First-principles data

r2SCAN ΔSCF on r2SCAN+rVV10 geometries run on HfO2(001) (monoclinic, clean surface), C atom (bonded to 2 H, O and C; one of 4 alike) of intact adsorbed Si(OEt)4, coverage 0.95 per nm² (remark: its lab check passed, but had no case like this; the surface is metastable, as it has a lower form; partly dissociated, with a bond stretched by over 18%; at best metastable, as a reacted form is lower) finished: core-level C 1s binding energy (from the vacuum level of the adsorbate-free surface, calibrated to one measured line) = 291.96 eV
HSE06 ΔSCF on r2SCAN+rVV10 geometries run on (101)-oriented α-cristobalite SiO2 with 4.9 × 10¹⁴ surface OCH3 groups/cm², C atom (in C2H6In; bonded to 3 H and In; one of 2 alike) of reacted InMe3 (split into C2H6In (on O) and C2H6 (with CH3 from the slab, with no bond to the surface)), coverage 0.61 per nm² (remark: its lab check passed, but had no case like this; other products may be lower) finished: core-level C 1s binding energy (from the vacuum level of the adsorbate-free surface, calibrated to one measured line) = 288.28 eV